ZrHf3O8 (P1, no. 1) | r2SCAN+rVV10 | calculated E_gap: 4.66 eV
Zr3TlS (Cmcm) | r2SCAN meta-GGA | calculated E_gap: 0.00 eV